Computed values

Compound, Space group, Case, Theory, Remark, ¹⁷O A-tensor eigenvalue of smallest magnitude [MHz], ¹⁷O A-tensor eigenvalue of intermediate magnitude [MHz], Principal component of A(¹⁷O) with the largest absolute value [MHz], Core contribution to the ¹⁷O Fermi contact term [MHz]
α-quartz SiO2, P3221, "vacancy of O next to a vacancy of O, charge -1, spin 1/2, about C2 symmetry, nucleus: O with 2 Si at 1.60 to 1.68 Å, 3.83 Å from the atom with the most spin, mean of 2 alike", HSE, -, -39.8, -40.9, -61.6, 4.74
monoclinic HfO2, P2_1/c, "As_O, charge 0, spin 1/2, on the O site with 3 Hf at a mean 2.08 Å, about C1 symmetry, nucleus: O with 3 Hf at 2.07 to 2.21 Å, 2.59 Å from the atom with the most spin", HSE, this charge is never the stable one, -11.0, -11.1, -32.6, 5.79